{"compound": "intermediate in the aqueous oxidation of the Si-H bond of Si(SiH3)2F-H (a cluster model of silicon) by peracetic acid with HF", "system": "3 further explicit waters, etchant at 1 mol/L, its parts already together, multistep oxidation; at this point: adduct", "method": "ωB97M-V/SMD//B3LYP-D4", "Wiberg bond index of the Si–H bond to the leaving group": 0.89, "IAO net charge q(Si) of the central atom [e]": 0.74, "IAO partial charge of the leaving hydrogen atom [e]": -0.17, "Wiberg bond index of the newly formed Si–O bond": 0.35}
{"compound": "cubic ScAl3", "space_group": "Pm-3m", "system": "freestanding 1.3-nm-thick (110)-oriented thin film, 9-atomic-layer slab, Al termination on both surfaces, ordered H overlayer adsorbed on the upper one at a coverage of 4.2 atoms/nm², 300 K, current ∥ [1-10]", "method": "PBEsol on rescaled r2SCAN geometries", "remark": "not checked against measurements", "ballistic conductance per unit width at E − E_F = -0.2 eV [G₀/nm]": 7.95, "ballistic conductance per unit width at E − E_F = -0.1 eV [G₀/nm]": 8.02, "ballistic conductance per unit width at E − E_F = +0.1 eV [G₀/nm]": 7.34, "ballistic conductance per unit width at E − E_F = +0.2 eV [G₀/nm]": 7.45}
{"compound": "In-Ga-O in the amorphous phase (In:Ga at. ratio 2:1)", "system": "O atom (neighbours Ga at 1.99 Å (which has 5 O), In at 2.15 Å (5 O), In at 2.22 Å (6 O), In at 2.23 Å (5 O); 2.49 Å from the defect) at an O vacancy holding one H (charge +1; as H on metal; the missing O was bonded to 4 In; nearest metals In at 2.0 Å, In at 2.2 Å, In at 2.3 Å, In at 2.6 Å and In at 3.6 Å)", "method": "HSE06 ΔSCF on r2SCAN geometries", "remark": "not checked against measurements; a learned potential made the glass; without the cell's charged background, about 0.2 eV higher per unit of positive charge", "E_B(O 1s) − ⟨E_B(O 1s, defect-free film)⟩ [eV]": 0.31}
{"compound": "2H-stacked MoSe2 (P63/mmc) in which fluorine substitutes for 2.08% of the selenium atoms (impurity density 6.7×10²⁰ cm⁻³)", "system": "layered bulk, q = 0 dopants in a periodic supercell, cell fixed at the host r2SCAN+rVV10 lattice, dopant site m, spin-orbit coupling not included", "method": "LAK on r2SCAN+rVV10 geometries", "remark": "not checked against measurements; another form is close in energy, and other methods may prefer it", "energy of the conduction valley at 0.25 along K→H above the CBM, undoped host [eV]": 0.172, "change on doping in the energy of the conduction valley at 0.25 of the way from K to H relative to the band edge [eV]": -0.002, "depth of the valence valley at K below the valence band edge in the undoped host [eV]": 0.313, "Δ(E_VBM − E_K) of the valence valley at K on doping [eV]": 0.005}
{"compound": "ZrF4(100) in the β phase", "system": "reaction Zr* + 4 F* + 3 Hacnac(g) → Zr vacancy + ZrF(acnac)3(g) + 3 HF(g) (acnac = 4-iminopent-2-en-2-olate) at a top Zr atom (originally bonded to 6 F), in-plane supercell area: 1.54 nm2", "method": "ωB97M-V//r2SCAN+rVV10", "remark": "r2SCAN+rVV10 missed its lab check on which materials etch", "ΔE_overall per atom removed [eV]": 3.74}
{"compound": "m-ZrO2", "system": "substitutional Sr impurity at the Zr site next to a substitutional Ti impurity at the Zr site, ground-state configuration in each charge state", "method": "DFT (r2SCAN)", "remark": "the pair may not be bound; not checked against measurements", "charge-state transition level (2−/3−) referenced to the VBM [eV]": 3.91, "pressure coefficient of the (-2/-3) charge transition level with respect to the valence band edge [meV/GPa]": 20, "pressure coefficient of the depth of the (-2/-3) charge transition level below the conduction band edge [meV/GPa]": -19}
{"compound": "w-AlN", "system": "substitutional Si impurity at the Al site next to a vacancy on the Al sublattice, charge state 0, C1 symmetry", "method": "RPBE at r2SCAN's lattice", "smallest bond length r(Si–N) at the defect centre [angstrom]": 1.694}
{"compound": "O2 on CH3-precovered Ru(0001) (5.9 CH3/nm²)", "system": "periodic surface cell of 1.02 square nanometres", "method": "RPBE//rev-vdW-DF2", "remark": "the same calculation in rev-vdW-DF2 missed its lab check on clean surfaces; an adsorbed state may be short-lived", "adsorption energy ΔE_ads (exothermic negative) [eV]": -1.59}
{"compound": "polar orthorhombic HfO2", "space_group": "Pca21", "system": "substitutional Sr impurity at the Hf site, overall spin moment 1 μB when the defect charge is +1, 0 μB when it is 0", "method": "DFT (r2SCAN)", "remark": "the same atoms are lower as another defect", "ΔQ (+1/0) [amu^½ Å]": 2.97, "maximum atomic displacement between charge states +1 and 0 [angstrom]": 0.25}
{"compound": "single layer of Ga2O3 adopting an α-In2Se3-type lattice", "system": "in a form with sixfold metals and the middle anion centred (AbCaB), on its own relaxed lattice", "method": "DFT (LDA)", "remark": "not checked against measurements", "E − E_polar [meV per 5-atom cell]": 31.91}
{"compound": "clean (110) surface of molybdenum", "system": "band of the antisymmetric deformation of CH3 bonded to Mo and Si (mixed with the umbrella of CH3 bonded to N; the higher in wavenumber of 2 such; 2 modes per cell) at the reacting site after the step SiMe3(NMe2) → SiMe3* + NMe2*, slab model with a cell area of 1.1 nm²", "method": "rev-vdW-DF2", "remark": "such values missed their lab check in r2SCAN+rVV10; the product may have lower forms", "harmonic freq. (intensity-weighted avg.) [cm^-1]": 1414}
{"compound": "reaction Ir(MeCp)(cod)* + O* → Ir(MeCp)* + cyclo[CH(O)CH2CH2CHCHCH2CH2CH]* on Ir(111) precovered with 5.0 O per nm²", "system": "1.61 nm² cell, cod: 1,5-cyclooctadiene", "method": "harmonic transition-state theory on optB88-vdW//rev-vdW-DF2", "remark": "the same calculation in rev-vdW-DF2 missed its lab check on clean surfaces' barriers; DFT didn't follow the whole path; may be too fast, as any rise to the separated fragments isn't counted", "log10 of the forward rate constant in s⁻¹ at 200 °C, per site at unit coverages": -8.0, "log10 of the forward rate constant in s⁻¹ at 300 °C, per site at unit coverages": -4.0, "log10 of the forward rate constant in s⁻¹ at 400 °C, per site at unit coverages": -1.3}
{"compound": "bare C54-TiSi2(001)", "system": "Br atom (bonded to Ti of the surface; one of 2 alike) of reacted SiBr4 (split into Br2Si (on Si and Ti) and 2 × Br (on Ti)), coverage 0.64 per nm²", "method": "r2SCAN on r2SCAN+rVV10 geometries", "remark": "the thin slab distorts; the surface is metastable, as it has a lower form; other products may be lower", "net Bader charge of the bromine atom in the ground state [e]": -0.59, "Bader charge of Br with the core hole (hole charge included) [e]": 0.01, "ΔN_Bader of the adsorbate (core-hole state minus ground state, overestimates charge transfer)": 0.54}
{"compound": "zinc blende AlN with Ti on 8.33% of the cation sites and C on 8.33% of the anion sites", "system": "stress-free, one quasi-random Al44Ti4C4N44 cell", "method": "r2SCAN+rVV10", "remark": "the same calculation in HSE06 missed its lab check", "calculated E_g (counting any defect levels) [eV]": 2.69}
{"compound": "ZrHfO4", "space_group": "Pc", "system": "substitutional Mg impurity at the Hf site next to a vacancy on the O sublattice, at an O site coordinated by 2 Hf and 1 Zr (mean distance 2.11 Å), magnetic moment 0 μB in charge state 0 and 1 μB in charge state -1", "method": "hybrid DFT (HSE06)", "ΔQ (0/-1) [amu^½ Å]": 2.91, "maximum atomic displacement between charge states 0 and -1 [angstrom]": 0.23}
{"compound": "NiSi", "space_group": "Pnma", "system": "randomly placed Zn atoms on Si sites, 3.1 per 100 lattice sites, or 6% of the Si sites", "method": "LDA on PBEsol geometries", "electronic density of states at the Fermi energy, N(E_F) [states/(eV atom)]": 0.25}
{"compound": "bare, unpassivated (110) RuAl", "system": "F atom (in C4F3; bonded to C; F-C 1.31 Å; one of 2 alike) of reacted hexafluorobutadiene (split into 3 × F (on Al and Ru) and C4F3 (on Al and Ru)), 1.00 nm⁻² coverage", "method": "RPBE ΔSCF on r2SCAN+rVV10 geometries", "remark": "not checked against measurements; other products may be lower", "E_B(F 1s) plus adsorbate-free surface work function, minus E_B of F bonded to C in gaseous C4F6 (F–C 1.31 Å) [eV]": -2.53}
{"compound": "amorphous In-Ga-Zn oxide (In:Ga:Zn = 2:1:1)", "system": "Zn atom (with a share of the trapped electrons; neighbours O at 1.93, 1.94 and 2.04 Å; nearest metal Zn at 2.83 Å; 1.55 Å from the defect) at an O vacancy (charge 0; the missing O was bonded to 3 In and 1 Zn; nearest metals Zn at 1.5 Å, In at 2.1 Å, In at 2.1 Å, In at 2.6 Å and In at 3.5 Å)", "method": "LAK on r2SCAN geometries", "remark": "such values missed their lab check; a learned potential made the glass; it may ionize in a larger cell", "⁶⁷Zn C_Q [MHz]": -16.4, "asymmetry η_Q of the quadrupole coupling tensor": 0.70}
{"compound": "gas-phase dissociation Al(MeCp)Me2 → AlMe2 + MeCp", "method": "CCSD(T)//ωB97X-D3(BJ)", "remark": "not checked against measurements", "bond dissociation energy (BDE) at 0 K [eV]": 3.39}
{"compound": "bixbyite Y2O3", "system": "substitutional Hf impurity at the Y site next to a vacancy on the O sublattice, ground-state configuration in each charge state", "method": "DD-r2SCAN", "remark": "not checked against measurements", "charge-state transition level (+/0) referenced to the VBM [eV]": 5.80, "pressure coefficient of the (+1/0) charge transition level with respect to the valence band edge [meV/GPa]": 10, "pressure coefficient of the depth of the (+1/0) charge transition level below the conduction band edge [meV/GPa]": 19}
{"compound": "gaseous YH(tBu)2", "system": "name: bis(tert-butyl)hydridoyttrium", "method": "PBE0-D3(BJ)//ωB97X-D3(BJ)", "remark": "not checked against measurements", "vertical ionization energy [eV]": 7.01, "adiabatic ionization energy (AIE) including structural rearrangement of the cation [eV]": 6.33, "adiabatic electron affinity (anion optimises to a rearranged structure) [eV]": 0.67, "anion vertical detachment energy (after anion rearrangement) [eV]": 0.84}
{"compound": "zinc-blende GaAs", "space_group": "F-43m", "system": "O on As's site next to Si on As's site, in its lowest form at each charge", "method": "DD-r2SCAN", "Ω_rel at q = 0 [Å³]": -15.9, "lower bound over defect orientations of the formation energy change per unit tensile biaxial strain in the (001) plane, defect charge 0 [meV/%]": 79, "maximum dE_f/dε over defect orientations for biaxial tensile strain in the (001) plane, charge state 0 [meV/%]": 97, "strain derivative of the defect formation energy for uniaxial stress along [110] (tensile strain positive), charge state 0, minimum over defect orientations [meV/%]": 1, "strain sensitivity of the defect formation energy under [110] uniaxial tensile stress, signed maximum over orientations (q = 0) [meV/%]": 80}
{"compound": "4H-SiC(0001), with one H on each top Si atom, after replacing 9.2 H per nm² by Br", "system": "removal of one surface atom as CBr4(g), 0.98 nm² cell", "method": "RPBE//r2SCAN+rVV10", "remark": "not checked against measurements; a rebuilt layer, which a real surface needn't reach; an upper bound; on the hexagonally stacked one of this polytype's two terraces", "E_rem, lowest value among the sites found, any ligands sourced from the surface [eV]": 6.02}
{"compound": "Hdmap adsorbed on Al-terminated Ni2Al3(10-11)", "system": "Hdmap: 1-dimethylamino-2-propanol", "method": "rev-vdW-DF2", "shortest O–Al bond length between adsorbate and surface [angstrom]": 2.02, "shortest N–Al bond length between adsorbate and surface [angstrom]": 2.29, "longest C-C bond length in the adsorbate [angstrom]": 1.54, "d(C–O) in the adsorbate [angstrom]": 1.47, "longest C-N bond length in the adsorbate [angstrom]": 1.50}
{"compound": "fluorinated α-Al2O3(0001) with 10.2 F/nm²", "system": "reaction Al* + 3 F* + en(g) → Al vacancy + AlF3(en)(g) (en = ethylenediamine) at a top Al atom (originally bonded to 3 F and 3 O), with surface reconstruction, 1.37 nm² surface cell", "method": "RPBE//r2SCAN+rVV10", "remark": "not checked against measurements; the surface has many rebuilt forms, and lower ones may exist", "ΔE_overall per atom removed [eV]": 1.24}
{"compound": "Sc_S point defect in suspended monolayer 2H-WS2", "method": "hybrid DFT (HSE06)", "remark": "such values missed their lab check", "charge-state transition level (+/0) referenced to the VBM [eV]": 0.53, "charge-state transition level (+/0) under the CBM [eV]": 1.83, "ε(+1/0) vs. vacuum [eV]": -5.58, "charge-state transition level (0/−) referenced to the VBM [eV]": 1.75, "charge-state transition level (0/−) under the CBM [eV]": 0.61, "ε(0/-1) vs. vacuum [eV]": -4.36}
{"compound": "clean (111) surface of palladium", "system": "reacted SiH2Cl2 (split into Cl2Si (on Pd) and 2 × H (on Pd)), 0.95 nm⁻² coverage", "method": "r2SCAN on r2SCAN+rVV10 geometries", "remark": "other products may be lower", "Φ_(surface+adsorbate) [eV]": 5.42}
{"compound": "the aqueous oxidation of the Ge-Si bond of GeH2(OH)-SiH3 (a cluster model of SiGe) by ClO⁻", "system": "3 further explicit waters, etchant at 1 mol/L, multistep oxidation", "method": "LC-ωPBE-D3(BJ)/SMD//B3LYP-D4", "remark": "this method missed its lab check; only the oxidant's O transfer was searched, and its Cl transfer may be much faster; ωB97M-V's barriers for Ge and SiGe are far above those from measured etch rates", "activation free energy at 25 °C (largest rise from the reactants or any earlier minimum) [kJ/mol]": 52.6, "log10 of the Eyring rate constant per bond (s⁻¹) at 25 °C and 1 M etchant": 3.6}
{"compound": "In-Ga-Zn oxide (amorphous, 2:1:3 metal atomic ratio)", "system": "O atom (bonded to 2 In and 2 Zn; 2.55 Å from the defect) at interstitial H (charge -1; as H on metal; nearest metals Ga at 1.6 Å, In at 1.9 Å, Zn at 2.7 Å, Zn at 3.0 Å and Ga at 3.2 Å)", "method": "DFT (r2SCAN)", "remark": "not checked against measurements; a learned potential made the glass; usually not the lowest form at this charge; without the cell's charged background, about 0.2 eV higher per unit of positive charge; with the core hole its sign may differ", "O 1s binding energy shift in the initial-state approximation, relative to the O mean in the pristine film [eV]": -0.28, "initial-state O 1s core-level shift (CLS) from the same atom's binding energy in the pristine structure [eV]": -0.16}
{"compound": "In-Ga-Zn oxide (amorphous, 5:1:6 metal atomic ratio)", "system": "In atom (bonded to 6 O at 2.09 to 2.26 Å), pristine structure from quench run 7", "method": "LAK on r2SCAN geometries", "remark": "such values missed their lab check, which had only other elements; a learned potential made the glass", "¹¹⁵In NMR quadrupolar coupling parameter C_Q [MHz]": 121}
{"compound": "the gas-phase dissociative ionization e⁻ + ZnH(NMe2) → ZnH + NMe2⁺ (rearranged) + 2 e⁻", "method": "r2SCAN-D4//ωB97X-D3(BJ)", "remark": "not checked against measurements", "thermodynamic threshold energy at 0 K [eV]": 8.74}
{"compound": "polar orthorhombic (Pca21) ZrO2 with Ge on 3.12% of the cation sites and Sn on 3.12% of the cation sites", "system": "stress-free, one quasi-random Zr30GeSnO64 cell, uniform polarization reversal through the tetragonal structure", "method": "HSE06 on r2SCAN+rVV10 geometries", "calculated E_g (at the transition state) [eV]": 5.42}